Simulation summary

The etch step (*Ge)(*GeH)(*Si)Si(OH) + HCl(g) → (*Ge)(*GeH)SiCl(OH) + *SiH (HCl breaking the Si-Si back bond) on (OH + H)/Si₀.₅Ge₀.₅(100) (one Si–OH and one Ge–H per dimer, alternate sides of the row) (initial coordination shell of Si: O at 1.66 Å, Si at 2.36 Å, two Ge at 2.40 and 2.47 Å, rupture of the 2.36 Å bond, supercell area 1.22 nm²) was studied in transition-state theory on r²SCAN+rVV10 (remark: this method missed its lab check on barriers; a lower path may exist; one random arrangement of the alloy), where its log₁₀[r(1 Torr, 25 °C)/s⁻¹] for reaction from the gas phase (r per free site) equals -12.0, its log₁₀[r(1 Torr, 250 °C)/s⁻¹] for reaction from the gas phase (r per free site) equals -5.9, its log₁₀[r(1 Torr, 600 °C)/s⁻¹] for reaction from the gas phase (r per free site) equals -2.5, its log10(k/s⁻¹) for barrier crossing from the adsorbed state at 25 °C equals -9.3, its log10(k/s⁻¹) for barrier crossing from the adsorbed state at 250 °C equals 0.0 and its log10(k/s⁻¹) for barrier crossing from the adsorbed state at 600 °C equals 5.0.
The reaction O-H* + InMe3 → O-InMe2* + CH4 (first ligand exchange) on a-SiO₂ slab with a surface OH concentration of 4.1 per nm² (simulation box cross-sectional area: 1.45 nm2) was studied in transition-state theory on rev-vdW-DF2//r²SCAN+rVV10 (remark: r2SCAN+rVV10 missed its lab check on barriers; one patch of a glass that a learned potential made), where its log10 of the pseudo-first-order rate constant (s⁻¹) for reaction of a free site with the gas at 1 Torr and 400 °C equals 4.5.
The etch step (*Si)2Si(OH)2 + H2O(g) → (*Si)Si(OH)3 + *SiH (H2O breaking the Si-Si back bond; once the site has reacted with 1 H2O) on Si(100)-(2×1) slab fully H-capped at the dimers, one H per dimer atom (periodic surface cell, 1.18 nm² in area) was studied in transition-state theory on rev-vdW-DF2//r²SCAN+rVV10 (remark: r2SCAN+rVV10 missed its lab check on barriers), where its log10 of the rate of passing over the activation barrier in s⁻¹ per available site, gas reactant at 1 Torr, 25 °C equals -13.9, its log10 of the rate of passing over the activation barrier in s⁻¹ per available site, gas reactant at 1 Torr, 250 °C equals -7.3, its log10 of the rate of passing over the activation barrier in s⁻¹ per available site, gas reactant at 1 Torr, 600 °C equals -3.7, its log10(k/s⁻¹) from the adsorbed state at 25 °C equals -10.2, its log10(k/s⁻¹) from the adsorbed state at 250 °C equals -0.9 and its log10(k/s⁻¹) from the adsorbed state at 600 °C equals 4.1.
The ligand transfer Cl* + Al(CH3)3 → CH3* + AlCl(CH3)2, which hands CH3 to a top Hf atom (originally bonded to 4 O and 3 Cl) on surface-chlorinated monoclinic HfO₂(-111) (Cl coverage: 9.2 atoms/nm²) (periodic surface cell, 1.31 nm² in area) was studied in transition-state theory on ωB97M-V//r²SCAN+rVV10 (remark: r2SCAN+rVV10 missed its lab check on barriers; a lower path may exist; includes the strain of a crowded layer), where its log10 of the rate of passing over the activation barrier in s⁻¹ per available site, gas reactant at 1 Torr, 150 °C equals -11.2, its log10 of the rate of passing over the activation barrier in s⁻¹ per available site, gas reactant at 1 Torr, 250 °C equals -9.3, its log10 of the rate of passing over the activation barrier in s⁻¹ per available site, gas reactant at 1 Torr, 350 °C equals -8.0, its log10(k/s⁻¹) from the adsorbed state at 150 °C equals -6.0, its log10(k/s⁻¹) from the adsorbed state at 250 °C equals -2.8 and its log10(k/s⁻¹) from the adsorbed state at 350 °C equals -0.6.
Within transition-state theory on ωB97M-V//r²SCAN+rVV10 with a CCSD(T) cluster correction, the reaction N-SiH(NMe2)2* + N2H4 → N-SiH(NMe2)(NHNH2)* + HNMe2 (co-reactant's ligand exchange; following N-H* + SiH(NMe2)3 → N-SiH(NMe2)2* + HNMe2; the grafted Si is bonded to one NH of the surface) on β-Si3N4(0001) with 6.0 NH2 and 6.0 NH per nm² (1.50 nm² cell) (remark: r2SCAN+rVV10 missed its lab check on barriers; a higher saddle may lie on the way) is found to have a log10 of the gas-surface reaction rate in s⁻¹ per free site at a reactant gas pressure of 1 Torr and 100 °C of -15.4, a log10 of the gas-surface reaction rate in s⁻¹ per free site at a reactant gas pressure of 1 Torr and 200 °C of -11.9, a log10 of the gas-surface reaction rate in s⁻¹ per free site at a reactant gas pressure of 1 Torr and 300 °C of -9.6, a log10 of the gas-surface reaction rate in s⁻¹ per free site at a reactant gas pressure of 1 Torr and 400 °C of -8.0, a log10(k/s⁻¹) from the adsorbed state at 100 °C of -10.5 and a log10(k/s⁻¹) from the adsorbed state at 200 °C of -5.7.
Within transition-state theory on HSE06-D3(BJ)//r²SCAN+rVV10, the reaction SiH4(g) → SiH3* + H* (dissociative adsorption) at two neighbouring top atoms (bare C and bare C) on otherwise H-covered 4H-SiC(000-1) (0.98 nm² cell) (remark: r2SCAN+rVV10 missed its lab check on barriers; a spin crossing wasn't calculated; its electronic state is in doubt) is found to have a log10 of the gas-surface reaction rate in s⁻¹ per free site at a reactant gas pressure of 1 Torr and 1100 °C of 3.8, a log10 of the gas-surface reaction rate in s⁻¹ per free site at a reactant gas pressure of 1 Torr and 1350 °C of 3.9 and a log10 of the gas-surface reaction rate in s⁻¹ per free site at a reactant gas pressure of 1 Torr and 1600 °C of 3.9.
The ligand transfer F* + SiHCl(CH3)2 → Cl* + SiHF(CH3)2, which hands Cl to a top Sn atom (originally bonded to 6 F) on SnF₄(001) (periodic surface cell, 1.65 nm² in area) was studied in transition-state theory on HSE06-D3(BJ)//r²SCAN+rVV10 (remark: r2SCAN+rVV10 missed its lab check on barriers; a higher saddle may lie on the way), where its log10 of the rate of passing over the activation barrier in s⁻¹ per available site, gas reactant at 1 Torr, 150 °C equals -6.0, its log10 of the rate of passing over the activation barrier in s⁻¹ per available site, gas reactant at 1 Torr, 250 °C equals -4.9, its log10 of the rate of passing over the activation barrier in s⁻¹ per available site, gas reactant at 1 Torr, 350 °C equals -4.1, its log10(k/s⁻¹) from the adsorbed state at 150 °C equals 4.5, its log10(k/s⁻¹) from the adsorbed state at 250 °C equals 6.1 and its log10(k/s⁻¹) from the adsorbed state at 350 °C equals 7.2.
The etch step (*Ge)SiHF2 + HCl(g) → *GeH + SiHClF2(g) (HCl breaking the last Si-Ge back bond) on H-terminated Ge(111) (one H per surface Ge atom) (simulation box with 1.25 nm² in-plane area) was studied in transition-state theory on rev-vdW-DF2//r²SCAN+rVV10 (remark: r2SCAN+rVV10 missed its lab check on barriers), where its log₁₀[r(1 Torr, 25 °C)/s⁻¹] for reaction from the gas phase (r per free site) equals -14.4, its log₁₀[r(1 Torr, 250 °C)/s⁻¹] for reaction from the gas phase (r per free site) equals -7.3, its log₁₀[r(1 Torr, 600 °C)/s⁻¹] for reaction from the gas phase (r per free site) equals -3.3, its log10(k/s⁻¹) for barrier crossing from the adsorbed state at 25 °C equals -8.0 and its log10(k/s⁻¹) for barrier crossing from the adsorbed state at 250 °C equals 0.2.